First-principles data

Q: What does RPBE ΔSCF on r2SCAN+rVV10 geometries give for a Cl atom (in Cl4Ta; bonded to Ta, and to Rh of the surface; one of 3 alike) of the adsorbed product of the step TaCl5 → TaCl4* + Cl* on uncovered (111) face of rhodium (adsorbate coverage of 1.01 per nm²) (remark: not checked against measurements; the product may have lower forms)?
A: The ΔEB(Cl 2p3/2) + Φ(adsorbate-free surface), relative to the average over 5 Cl bonded to Ta in gaseous TaCl5 is -2.27 eV.

Task: estimate the r2SCAN ΔSCF on r2SCAN+rVV10 geometries result for a Cl atom (in BCl2; bonded to B, and to Al of the surface) of reacted BCl3 (split into BCl2 (on Al and O) and Cl (on Al)) on bare amorphous Al2O3 (coverage 0.90 per nm²) (remark: not checked against measurements; one small patch, and a learned potential made the glass; other products may be lower).
Answer: ΔBE(Cl 2p3/2) vs. Cl bonded to B in BCl3(g) -1.04 eV, Cl 2p3/2 BE shift, initial-state part (reference: Cl bonded to B in gas-phase BCl3) 0.13 eV and Cl 2p3/2 BE shift due to final-state effects, referenced to Cl bound to B in BCl3 vapor -1.17 eV